Simulation summary

RPBE on r2SCAN+rVV10 geometries predicts that a polar Pca2_1 Hf₀.₅Zr₀.₅O₂(001) slab between the (110) faces of two molybdenum electrodes shorted together (8 cation planes thick, ordered alloy, bcc Mo strained to fit the film, abrupt single-domain model, polarization counted from cubic fluorite, with Nb in place of all the outermost cations and 1/2 O added for each outermost cation at its top interface, polarized toward the top interface) (remark: not checked against measurements) has a shift in the top-electrode electron injection barrier, referenced to the stoichiometric interface of 0.22 eV.

RPBE predicts that the tantalum self-interstitial (Taᵢ) in Ta₂Si (ditantalum silicide) (I4/mcm) (remark: the same calculation in r2SCAN missed its lab check on diffusion in compounds; its lowest form is Ta on Si's site plus Si interstitial) has an in-plane migration energy Em (⊥ c) of 1.55 eV, a Q⊥c (formation plus migration), stoichiometric crystal at 300 °C of 8.50 eV, an in-plane (basal) migration barrier Em (reference: lowest metastable intermediate on the path) of 0.74 eV, an Em along c of 1.47 eV, a c-axis diffusion activation energy Q, E_f + Em, stoichiometric composition at 300 °C of 8.41 eV and a migration barrier along the c axis relative to the lowest metastable state on the path of 0.66 eV.

r2SCAN + Landauer transport gives the hydrogen-containing Σ = 3 (111)[11̄0] symmetrical tilt (coherent twin) boundary in face-centred cubic Cu (interstitial site, solute coverage 3.01 atoms/nm²) (remark: this method missed its lab check on pure metals' clean boundaries; the solute hardly binds there; the solute's site lies off the boundary plane; may not be converged) a segregation-induced change in GB specific resistance of 0.0592 fΩ m², a specific resistance of 0.0843 fΩ m², a mean reflection coefficient for electrons of 8.60 % and a Landauer conductance per unit cross-sectional area of 1.020 ×10¹⁵ S/m².

rev-vdW-DF2 gives the band of the skeletal bend at CH bonded to two C and Ru (mixed with the antisymmetric Ru-C stretch of CH bonded to two C and Ru; 2 modes per cell) at the reacting site after the step Si-H* + RuCp2 → Si-Ru(C5H5)* + CpH on H-terminated Si(100)-(2×1) (one H per dimer atom) (1.2 nm² supercell) (remark: the product may have lower forms) a harmonic band position averaged over modes with intensities as weights of 566 cm^-1.

ωB97M-V//ωB97X-D3(BJ) predicts that the gas-phase dissociation GeHBr2 → GeBr2 + H (remark: not checked against measurements) has a bond dissociation energy (BDE) at 0 K of 1.32 eV.

optB88-vdW//rev-vdW-DF2 gives the reaction CH3C(O)2CHC(CH)O* → CH3C(O)2CHC(C)O* + H* on Ru(10-11) (remark: the same calculation in rev-vdW-DF2 missed its lab check) an activation barrier relative to the adsorbed reactant of 0.54 eV.

harmonic transition-state theory on optB88-vdW//rev-vdW-DF2 predicts that the reaction Si₃H₈* + Cl* → SiH₃SiH₂SiH₂* + HCl* on Si-terminated Mo₃Si(110) (remark: the same calculation in rev-vdW-DF2 missed its lab check on barriers; an adsorbate has partly split) has a base-10 logarithm of the per-site reverse rate constant in s⁻¹ at 300 °C and unit coverages of 9.3.

r²SCAN predicts that wurtzite AlN alloyed with Zn and Ta at 16.7% and 8.33% of the cation sites, respectively (zero pressure, one Al₃₆Zn₈Ta₄N₄₈ SQS) (remark: the same calculation in r2SCAN+rVV10 missed its lab check) has an electromechanical coupling factor kt² of 6.7 %.

r²SCAN gives Lu-substituted wurtzite AlN (16.7% cation-site substitution) (ε = +3% (biaxial), (0001) film, Al₄₀Lu₈N₄₈ SQS supercell, collective wurtzite-to-wurtzite inversion via the layered-hexagonal geometry) (remark: not checked against measurements) a ΔEsw (switching barrier) of 200.6 meV per formula unit, a reaction energy of polarization switching, E_final − E_initial, without dopant rearrangement of 1.3 meV per formula unit and a Ps along c (ΔP/2) of 105.8 μC cm⁻².

LAK on r2SCAN geometries predicts that an O atom (bonded to 2 In, 1 Ga and 1 Zn; 3.28 Å from the defect) at interstitial H (charge -1; as a hydroxyl; nearest metals Zn at 2.6 Å, Zn at 2.7 Å, In at 2.7 Å, Ga at 3.1 Å and Ga at 3.3 Å) in amorphous InGaZnO4 (remark: such values missed their lab check; a learned potential made the glass; metals trap two of the electrons, and in HSE06 such forms are almost never as stable as charge +1; includes a lasting rearrangement of the glass; the sign means little, as η is near 1) has a ¹⁷O C_Q of -3.00 MHz.

ωB97M-V//ωB97X-D3(BJ) predicts that the gas-phase dissociative electron attachment e⁻ + SnCl(OEt) → Sn(OEt)⁻ + Cl (remark: not checked against measurements) has a thermochemical reaction threshold ΔE(0 K) of 3.28 eV.

harmonic transition-state theory on rev-vdW-DF2 predicts that the surface reaction SiI* + H* → HI* + Si* on the Si-terminated Mo₅Si₃(110) surface (remark: this method missed its lab check on barriers) has a base-10 logarithm of the per-site forward rate constant in s⁻¹ at 200 °C and unit coverages of -5.8, a base-10 logarithm of the per-site forward rate constant in s⁻¹ at 300 °C and unit coverages of -2.4, a base-10 logarithm of the per-site forward rate constant in s⁻¹ at 400 °C and unit coverages of 0.0 and a base-10 logarithm of the per-site reverse rate constant in s⁻¹ at 300 °C and unit coverages of 11.0.